Computed values

YOF [R-3m], lattice parameters set to BiOF values
functional: r2SCAN+D3(BJ)
computed band-gap energy: 5.2 eV

PuAsTe [P4/nmm]
functional: HSE06
density of states within about 0.2 eV of the Fermi energy: 0.259 states/eV per atom
spin polarization near the Fermi level: 7.25 %
largest single-site spin moment (m_max): 4.756 μ_B

intermetallic TaNbCo4 [F-43m]
functional: MACE-MPA-0 (machine-learned potential)
remark: without LO-TO splitting
top zone-centre optical mode: 324 cm^-1

LaScP2 (lanthanum scandium phosphide) [R-3m]
functional: WC
cell volume per atom: 22 Å3/atom

Ge3SeTe2 [Pmmn]
functional: revPBE0
computed band-gap energy: 1.2 eV

Ti4AlC2Se [P-6m2]
functional: OFR2
heat of formation: -1.0 eV per atom

CuGaS2 (copper gallium sulfide) [F-43m]
functional: SevenNet-0 (machine-learned potential)
heat of formation: -0.5 eV per atom

Ga4BAs3Sb2 [Cm]
functional: PBEsol
cell volume per atom: 23 Å3/atom

Sn3GeN2 [P63/mmc]
functional: r2SCAN
computed band-gap energy: 0.0 eV

intermetallic TiIr2Al [Fm-3m]
functional: HSE06
heat of formation: -1.1 eV per atom

RuSb4 (ruthenium antimonide) [C2221]
functional: r2SCAN
m_e*: 0.34 m_e

Ba3Mn2O3S4 [P63]
functional: HSEsol
largest single-site spin moment (m_max): 4.040 μ_B

intermetallic ErAgIn [P-62m]
functional: PBEsol
density of states within about 0.2 eV of the Fermi energy: 2.794 states/eV per atom
spin polarization near the Fermi level: -74.97 %
largest single-site spin moment (m_max): 2.490 μ_B

pyrochlore La2Sn2O7, -3% axial strain in the [110] direction
functional: GW (G0W0 from r2SCAN)
computed direct gap E_g,dir: 4.724 eV
observed: unstrained La2Sn2O7 (pyrochlore, Fd-3m): band gap 4.5 eV

MgCd2Hg2Se5 (magnesium cadmium mercury selenide) [C2]
functional: B3PW91
remark: doubtful: it includes the strain energy of another functional's geometry
energy per atom referenced to the I-4m2 atomic arrangement: 1.549 meV atom⁻¹

In5Ga3Se7S [P3m1], +1.6% biaxial strain in the (0001) plane
functional: evGW@r2SCAN
computed band-gap energy: 1.4 eV

Mo3CrAl2C2 (molybdenum chromium aluminum carbide) [P3m1], +2.25% shear deformation between [1-100] and [11-20]
functional: MS-PBEl
computed band-gap energy: 0.0 eV

HfSn2TiS8 (hafnium tin titanium sulfide) [C2/m], +3.6% biaxial strain parallel to (001)
functional: HSE06
maximum first-shell bond length around titanium: 2.520 Å
(001) out-of-plane strain: -1.522 %

intermetallic Co3Ni [P-6m2], at 16 gigapascals
functional: PBEsol
unit-cell edge length a: 2.405 Å
lattice parameter c: 7.791 Å
crystallographic density D_x: 10.02 g/cm^3
average distance from each atom to its closest neighbor: 2.388 Å
smallest first-neighbour distance of cobalt: 2.383 Å
maximum first-shell bond length around cobalt: 2.405 Å

ZrGeO4 [P4/nbm], -1% biaxial strain parallel to (001)
functional: GW (G0W0 from r2SCAN)
computed direct gap E_g,dir: 5.648 eV

LuScH4F2 [I4/mmm]
functional: PBEsol
hole effective mass (harmonic mean over directions): 0.601 m_e

C2N2O6S2 [C2/c], at 3 gigapascals
functional: r2SCAN+D3(BJ)
lowest zone-center optical phonon frequency (negative if imaginary): 70.13 cm^-1

intermetallic Co2PdPtNi5 [P-1], ordered P-1 structure with 0% unlike-atom pairs
functional: r2SCAN
cell volume per atom: 12 Å3/atom

C2F6Hg2O6S2 [P-1], at 3 gigapascals
functional: HSE06+D3(BJ)
computed direct gap E_g,dir: 4.958 eV